r2SCAN meta-GGA gives an orthorhombic RhTi3(001) slab (space group Cmcm) (17.5 Å thick layer) a mean distance to the closest neighbouring atom of 2.612 angstrom, a film thickness t from the outermost nuclear positions of 15.30 angstrom and a minimum interatomic distance of 2.494 angstrom.
r2SCAN+D3(BJ) gives a 2D sheet of triclinic AgF12P2 (space group P-1) (2 monolayers) a mean distance to the closest neighbouring atom of 1.651 angstrom, a vertical distance between the top and bottom atoms of 14.62 angstrom and an average spacing between neighboring layers of 7.900 angstrom.
r2SCAN meta-GGA gives the (110) surface of VS (space group Pnma) (8.3 Å film) a mean distance to the closest neighbouring atom of 2.277 angstrom, a film thickness t from the outermost nuclear positions of 8.358 angstrom and a minimum interatomic distance of 2.215 angstrom.
r2SCAN meta-GGA gives a trigonal O6Rh2Sr(11-20) slab (space group P-31m) (10.4 Å thick layer) a mean distance to the closest neighbouring atom of 1.944 angstrom, a film thickness t from the outermost nuclear positions of 9.518 angstrom and a minimum interatomic distance of 1.748 angstrom.
DFT (PBEsol) predicts that a film, in (100) orientation, of CGa2Ta4 (thickness t ≈ 7 Å (ordered-cell indices), Zr substitution at the outermost Ta sites) has a mean distance to the closest neighbouring atom of 2.265 angstrom, a vertical distance between the top and bottom atoms of 5.896 angstrom and a substituent–host NN distance in the slab of 2.175 angstrom.
r2SCAN meta-GGA predicts that the (110) surface of TiTa2C2 (space group C2/c) (8.8 Å film) has a mean distance to the closest neighbouring atom of 2.086 angstrom, a film thickness t from the outermost nuclear positions of 7.521 angstrom and a minimum interatomic distance of 2.047 angstrom.
r2SCAN meta-GGA predicts that a tetragonal FePd3Ti4(110) slab (space group P4/mmm) (8.0 Å thick layer) has a mean distance to the closest neighbouring atom of 2.577 angstrom, a film thickness t from the outermost nuclear positions of 6.522 angstrom and a minimum interatomic distance of 2.347 angstrom.
DFT (PBEsol) gives a monoclinic AgSrTe3V(010) slab (space group P21/m) (6.3 Å thick layer) a mean distance to the closest neighbouring atom of 2.695 angstrom, a film thickness t from the outermost nuclear positions of 5.297 angstrom and a minimum interatomic distance of 2.329 angstrom.
HSE06+D3 predicts that a sheet of HfZrTi2S8 (space group C2/m) (2 layers) has a mean distance to the closest neighbouring atom of 2.445 angstrom, a vertical distance between the top and bottom atoms of 8.870 angstrom and an average spacing between neighboring layers of 5.981 angstrom.
r2SCAN meta-GGA gives the (110) surface of FeCoNi4 (space group Pmm2) (6.0 Å film) a mean distance to the closest neighbouring atom of 2.431 angstrom, a film thickness t from the outermost nuclear positions of 4.090 angstrom and a minimum interatomic distance of 2.410 angstrom.
DFT (PBEsol) gives a film, in (10-10) orientation, of In2La6Sb (thickness t ≈ 8 Å (ordered-cell indices), Zn substitution at the outermost In sites) a mean distance to the closest neighbouring atom of 3.127 angstrom, a vertical distance between the top and bottom atoms of 5.311 angstrom and a substituent–host NN distance in the slab of 2.968 angstrom.
HSE06 hybrid DFT gives a tetragonal CdMgO4Zn2(100) slab (space group I-4m2) (6.6 Å thick layer) a mean distance to the closest neighbouring atom of 2.093 angstrom, a film thickness t from the outermost nuclear positions of 4.713 angstrom and a minimum interatomic distance of 2.017 angstrom.
DFT (PBEsol) gives a tetragonal AlCaSi(100) slab (space group I41md) (4.2 Å thick layer) a mean distance to the closest neighbouring atom of 2.645 angstrom, a film thickness t from the outermost nuclear positions of 3.150 angstrom and a minimum interatomic distance of 2.492 angstrom.
r2SCAN meta-GGA predicts that the (001) surface of Cs2PaF7 (space group C2/c) (7.0 Å film) has a mean distance to the closest neighbouring atom of 2.328 angstrom, a film thickness t from the outermost nuclear positions of 6.750 angstrom and a minimum interatomic distance of 2.115 angstrom.
r2SCAN meta-GGA predicts that an orthorhombic S4SnTi(110) slab (space group Imma) (5.0 Å thick layer) has a mean distance to the closest neighbouring atom of 2.349 angstrom, a film thickness t from the outermost nuclear positions of 3.339 angstrom and a minimum interatomic distance of 2.258 angstrom.
r2SCAN meta-GGA gives a hexagonal CoW(10-10) slab (space group P63/mmc) (4.1 Å thick layer) a mean distance to the closest neighbouring atom of 2.388 angstrom, a film thickness t from the outermost nuclear positions of 2.754 angstrom and a minimum interatomic distance of 2.257 angstrom.
r2SCAN meta-GGA predicts that a cubic InPdPtZr(110) slab (space group F-43m) (4.6 Å thick layer) has a mean distance to the closest neighbouring atom of 2.695 angstrom, a film thickness t from the outermost nuclear positions of 2.715 angstrom and a minimum interatomic distance of 2.628 angstrom.
HSE06 hybrid DFT predicts that a tetragonal BeNaP(100) slab (space group P4/nmm) (13.1 Å thick layer) has a mean distance to the closest neighbouring atom of 2.411 angstrom, a film thickness t from the outermost nuclear positions of 11.63 angstrom and a minimum interatomic distance of 2.121 angstrom.
r2SCAN meta-GGA gives a tetragonal Al2CaPtZn(100) slab (space group I4mm) (10.3 Å thick layer) a mean distance to the closest neighbouring atom of 2.605 angstrom, a film thickness t from the outermost nuclear positions of 8.451 angstrom and a minimum interatomic distance of 2.421 angstrom.
r2SCAN meta-GGA predicts that a cubic MoNb2Ti(110) slab (space group Fm-3m) (9.1 Å thick layer) has a mean distance to the closest neighbouring atom of 2.690 angstrom, a film thickness t from the outermost nuclear positions of 6.892 angstrom and a minimum interatomic distance of 2.601 angstrom.
r2SCAN meta-GGA predicts that the (001) surface of Pd5Ag2 (space group C2/c) (7.1 Å film) has a mean distance to the closest neighbouring atom of 2.706 angstrom, a film thickness t from the outermost nuclear positions of 6.370 angstrom and a minimum interatomic distance of 2.644 angstrom.
HSE06 hybrid DFT predicts that a monoclinic Ag2SrTe2(001) slab (space group C2/c) (10.1 Å thick layer) has a mean distance to the closest neighbouring atom of 2.867 angstrom, a film thickness t from the outermost nuclear positions of 8.035 angstrom and a minimum interatomic distance of 2.690 angstrom.
HSE06 hybrid DFT gives an orthorhombic Ag2GeSTe2(010) slab (space group Cmc21) (7.3 Å thick layer) a mean distance to the closest neighbouring atom of 2.466 angstrom, a film thickness t from the outermost nuclear positions of 4.796 angstrom and a minimum interatomic distance of 2.110 angstrom.
DFT (PBEsol) gives a monoclinic O6Ti2U(110) slab (space group C2/m) (3.4 Å thick layer) a mean distance to the closest neighbouring atom of 1.878 angstrom, a film thickness t from the outermost nuclear positions of 2.415 angstrom and a minimum interatomic distance of 1.827 angstrom.
r2SCAN meta-GGA predicts that the (100) surface of SrCa2Zn2 (space group Cmmm) (8.8 Å film) has a mean distance to the closest neighbouring atom of 2.907 angstrom, a film thickness t from the outermost nuclear positions of 7.189 angstrom and a minimum interatomic distance of 2.543 angstrom.
r2SCAN meta-GGA predicts that a tetragonal In6Ir4Sr(001) slab (space group I-42m) (5.0 Å thick layer) has a mean distance to the closest neighbouring atom of 2.796 angstrom, a film thickness t from the outermost nuclear positions of 4.172 angstrom and a minimum interatomic distance of 2.643 angstrom.
r2SCAN meta-GGA gives an orthorhombic Al3CoNi3(010) slab (space group Imm2) (8.8 Å thick layer) a mean distance to the closest neighbouring atom of 2.414 angstrom, a film thickness t from the outermost nuclear positions of 7.207 angstrom and a minimum interatomic distance of 2.349 angstrom.
r2SCAN meta-GGA gives a rhombohedral Al2Ga2NP3(11-20) slab (space group R3m) (5.5 Å thick layer) a mean distance to the closest neighbouring atom of 2.141 angstrom, a film thickness t from the outermost nuclear positions of 4.372 angstrom and a minimum interatomic distance of 1.803 angstrom.
r2SCAN meta-GGA predicts that the (11-20) surface of PdAu3In3Sn3 (space group P3m1) (8.9 Å film) has a mean distance to the closest neighbouring atom of 2.747 angstrom, a film thickness t from the outermost nuclear positions of 7.041 angstrom and a minimum interatomic distance of 2.632 angstrom.
HSE06 hybrid DFT predicts that the (11-20) surface of Cd2Zn3Se5 (space group R3m) (4.1 Å film) has a mean distance to the closest neighbouring atom of 2.426 angstrom, a film thickness t from the outermost nuclear positions of 2.704 angstrom and a minimum interatomic distance of 2.380 angstrom.
HSE06 hybrid DFT predicts that a rhombohedral Se3Y2(0001) slab (space group R-3c) (9.6 Å thick layer) has a mean distance to the closest neighbouring atom of 2.802 angstrom, a film thickness t from the outermost nuclear positions of 6.511 angstrom and a minimum interatomic distance of 2.736 angstrom.
r2SCAN meta-GGA predicts that a rhombohedral Ir3Sn4(10-11) slab (space group R-3m) (3.6 Å thick layer) has a mean distance to the closest neighbouring atom of 2.628 angstrom, a film thickness t from the outermost nuclear positions of 2.038 angstrom and a minimum interatomic distance of 2.615 angstrom.